Calculated properties

When CdRh2In [Fm-3m] is calculated with DFT (PBEsol), the calculated E_g is 0.00 eV. We ran DFT (r2SCAN) on ordered Ba0.5Ca0.5 [R-3m, rhombohedral] and found that its calculated E_g is 0.00 eV. When GaAl5 [Cmmm, orthorhombic] (with the lattice vectors of Al5Si) is calculated with DFT (PBEsol), the calculated E_g is 0.00 eV. We ran r2SCAN+D4 on BiSb3O8 [C2, monoclinic] (+3% biaxial strain parallel to (001)) and found that its calculated E_g is 2.84 eV.